formula; symmetry; system; method; remark; formation enthalpy [eV per atom]
monoclinic TiNbGe2Si2; C2, no. 5; -; DFT-PBE; -; -0.4
thortveitite-type In2Ge2O7; C2/m; -; PBEsol+D3(BJ); -; -1.7
rhombohedral MgCdZn3O5; R3m, no. 160; -; PBE+D3(BJ); doubtful: it includes the strain energy of another functional's geometry; -1.6
trigonal Ge2Si; P3m1, no. 156; -; DFT (LDA); doubtful: it includes the strain energy of another functional's geometry; 0.0
TaNb2VP4; Cm; -; DFT-PBEsol; -; -1.0
monoclinic In3Sb3SeTe4S4; Cm, no. 8; -; MS2; doubtful: it includes the strain energy of another functional's geometry; -0.3
half-Heusler MgPtSb; F-43m, no. 216; -; PET-OMAD-S (machine-learned potential); -; -0.7
ThHfPd6; P63/mmc; -; optB88-vdW; doubtful: it includes the strain energy of another functional's geometry; -0.9
orthorhombic ordered In0.5Al0.5Sb; Pmn21, no. 31; -; DFT-PBEsol; -; -0.1
orthorhombic Cs2SiP2; Ibam, no. 72; -; DFT-PBEsol; -; -0.5
rhombohedral Mg2SiGeO6; R3, no. 146; -; revPBE+D3; -; -2.4
orthorhombic VCoAg; Imm2, no. 44; -; DFT-PBE; doubtful; 0.2
cubic MoSi; P213, no. 198; -; DFT-PBE; -; -0.4
monoclinic InGaSc2O6; Cm, no. 8; -; SCAN; doubtful: it includes the strain energy of another functional's geometry; -2.8
tetragonal Pb2HfTiO6; P4mm, no. 99; -; DFT-r2SCAN; doubtful: it includes the strain energy of another functional's geometry; -2.7
rhombohedral EuPbS2; R-3m, no. 166; -; DFT-PBE; -; -1.3
monoclinic MoReS4; Cm, no. 8; free-standing 2D crystal, 1L nanosheet; DFT (LDA); doubtful: it includes the strain energy of another functional's geometry; -0.7
orthorhombic RuAuGe2; Pmn21, no. 31; -; PET-OMat-S (machine-learned potential); -; -0.1
cubic BaSrTi2O6; Fm-3m, no. 225; -; DFT (LDA); doubtful: it includes the strain energy of another functional's geometry; -3.6
ZrSnS4; P2/m; -; optB88-vdW; doubtful: it includes the strain energy of another functional's geometry; -1.2
trigonal CsKRb2Zr2F12; P3m1, no. 156; -; vdW-DF; -; -3.7
trigonal ordered In0.5Ga0.5Se; P3m1, no. 156; free-standing 2D crystal, 1L nanosheet; vdW-DF-C09; doubtful: it includes the strain energy of another functional's geometry; -0.5
2H-SnS2; P-3m1; sheet, 1 layer; PBE+D3(BJ); -; -0.5
orthorhombic TiMoWReS8; Pmm2, no. 25; -; PET-OMAD-S (machine-learned potential); doubtful: it includes the strain energy of another functional's geometry; -0.9
monoclinic ordered NiGe0.5Si0.5; P21/m, no. 11; -; DFT-PBE; doubtful: it includes the strain energy of another functional's geometry; -0.4
monoclinic VTiSi4; C2/m, no. 12; -; DFT-r2SCAN; -; -0.4
orthorhombic In2GaAlSb4; Pmm2, no. 25; -; PET-OMat-S (machine-learned potential); -; -0.1
tetragonal ordered In0.6Ga0.4P; I-4m2, no. 119; -; PET-OMAD-S (machine-learned potential); -; -0.3
tetragonal ordered InAs0.4Sb0.6; I-4m2, no. 119; -; DFT (LDA); doubtful: it includes the strain energy of another functional's geometry; -0.1
Li4H4SeSO10; P1; -; PBE+D3(BJ); -; -1.5
LuSc7Te; P-6; -; DFT-PBE; -; -0.3
trigonal HfSeTe; P3m1, no. 156; free-standing 2D crystal, 1L nanosheet; PET-OMat-S (machine-learned potential); doubtful: it includes the strain energy of another functional's geometry; -1.1